r2SCAN+U predicts that Ni2MnSbO6 (P1) has an incompressibility of 188 GPa.
r2SCAN+rVV10 gives C<sub>12</sub>H<sub>12</sub>CdN<sub>10</sub>O<sub>2</sub> (P2<sub>1</sub>/c, No. 14) an incompressibility of 27 GPa.